DFT results

Si(100)-(2×1) passivated with one H per dimer atom, in which 6.8 H/nm² have been swapped for F, removal of one surface atom as SiF(g), 1.18 nm² cell by rev-vdW-DF2//r2SCAN+rVV10 (remark: not checked against measurements; an upper bound) -> ΔE_removal at the most favorable site found, with any ligands drawn from the surface 5.55 eV